DFT results

At the DFT-PBEsol level, neutral Ta$_{Mo}$ in Ta-Mo compound Ta$_2$Mo in P$\bar{3}$m1 (36-atom simulation cell, Ta-rich chemical potentials) shows a defect formation energy of 0.00 eV.
According to DFT (LDA), Ge substituting for Al in CoAl2 in P4/mmm (1 in 16) has a DOS within ~0.4 eV of E$_F$ of 0.479 states/eV per atom.
At the DFT-PBEsol level, neutral V$_{As}$ in hafnium copper arsenide Hf$_6$CuAs$_2$ in P31m (27 atoms per supercell) shows a DOS within ~0.4 eV of E$_F$ of 0.829 states/eV per atom.
According to DFT-HSE06, a (100) slab of Li$_2$MnO$_6$Te in C2 (9.5 Å thin film) has a surface energy per unit area of 1.18 J m⁻².
According to GFN1-xTB (tight binding), the zirconium vanadium nitride ZrV$_2$N$_4$ in Cmcm (remark: doubtful: it relaxed to a cell whose proportions differ from the given one's by over 8%) has a volume of 8.2 A^3/atom.
According to DFT-PBEsol, the Ta-Co-Ir-Al compound Ta$_4$CoIr$_5$Al$_6$ in I$\bar{4}$2m has a net spin moment of 0.06 μB/atom.
At the HISS level, Ag$_{Mg}$ in Mg-Cu compound MgCu$_2$ in P6$_3$/mmc (1 out of 12) shows a DOS within ~0.4 eV of E$_F$ of 0.274 states/eV per atom.
At the MACE-MPA-0+D3(BJ) (machine-learned potential) level, neutral Cu$_{i}$ in MgO$_7$Si$_2$Zr in C2 (33-atom cell, chemical potentials of the pure elements) shows a defect formation energy of 2.68 eV.
According to DFT-PBEsol, the Ta-W-Co compound Ta$_2$WCo$_5$ in Pmmm has a volume of 12.4 A^3/atom.
According to DFT-r2SCAN, the (100) surface of PtNi8 in I4/mmm (15.0 Å film) has a net spin moment of 0.74 μB/atom.
At the DFT-PBEsol level, neutral Mg$_{Cd}$ (site 1 of 2) in ordered Mg$_{0.5}$Cd$_{0.5}$S in P3m1 (32-atom cell, chemical potentials of the pure elements) shows a defect formation energy of -1.61 eV.
According to DFT-PBEsol, W5MoAlNi in Pmm2 has a DOS within ~0.4 eV of E$_F$ of 0.653 states/eV per atom, a Hill-averaged shear modulus G$_H$ of 143.8 GPa, an E$_{VRH}$ of 368.2 GPa, a highest Γ-point phonon frequency of the simulation cell of 355.2 cm⁻¹, a mixing enthalpy with respect to P$\bar{4}$m2 W$_5$MoAl$_2$ and P$\bar{4}$m2 W$_5$MoNi$_2$ of 4.529 meV atom⁻¹ and a Poisson's ratio (Voigt–Reuss–Hill average) of 0.280.
At the optB88-vdW level, Br$_{S}$ (site 1 of 3) in ordered GeSb$_2$S$_{1.5}$Te$_{2.5}$ in Cm (1 out of 9) (remark: doubtful: it includes the strain energy of another functional's geometry) shows a substitution energy of -0.04 eV.
At the optB88-vdW level, the Co-Cu compound Co$_3$Cu$_2$ in R$\bar{3}$m shows a net spin moment of 0.92 μB/atom.
According to DFT-HSE06, the (100) surface of HgGeSe in Pmn21 (9.7 Å film) has a calculated E$_g$^dir of 1.120 eV.
According to DFT-r2SCAN, the (101) surface of AuCu4 in I4/mmm (10.7 Å film) has an E$_{vac}$ − E$_F$ of 4.59 eV.
According to vdW-DF-cx, a (100) slab of BrNZn$_2$ in Pna2$_1$ (9.3 Å thin film) has an E$_{vac}$ − E$_{VBM}$ of 5.60 eV.
At the r2SCAN+rVV10 level, the Mn-Pt-Cu compound MnPt$_3$Cu in Cmcm (remark: not the ground state; doubtful: it includes the strain energy of another functional's geometry) shows a heat of formation of -0.39 eV atom⁻¹.
According to r2SCAN+rVV10, the niobium nickel arsenide NbNiAs in Pnma has a heat of formation of -0.61 eV atom⁻¹.
At the r2SCAN+rVV10 level, Hf substituting for Ta in Ta2NbIn2Se6 in C2 (1 in 6) (remark: doubtful: it includes the strain energy of another functional's geometry) shows a substitution energy of -0.85 eV.
According to DFT-PBEsol, C$_{N}$ (site 3 of 6) in ordered Sc$_{0.5}$In$_{0.375}$Al$_{0.125}$N in Pmm2 (1 out of 16) has a substitution energy of 3.80 eV.
At the DFT-HSE06 level, wurtz-stannite Cu$_2$S$_4$SiZn shows a heat of formation of -0.69 eV atom⁻¹.
According to PBEsol+SOC, the (11-20) surface of Ru2CoNi3 in P3m1 (3.9 Å film) has a net spin moment of 0.56 μB/atom.
At the rVV10 level, Cd$_{Ga}$ (site 3 of 7) in ordered In$_{0.125}$Ga$_{0.875}$Te$_{0.375}$Se$_{0.625}$ in P3m1 (1 out of 21) shows a substitution energy of 0.85 eV.